- Ti3Ru2Pt in P4/mmm: OFR2 density of states within about 0.2 eV of the Fermi energy 0.912 states/eV per atom
- HfZrCdC in Amm2, +1.12% shear strain between [100] and [010]: v2-sregTM density of states within about 0.2 eV of the Fermi energy 0.376 states/eV per atom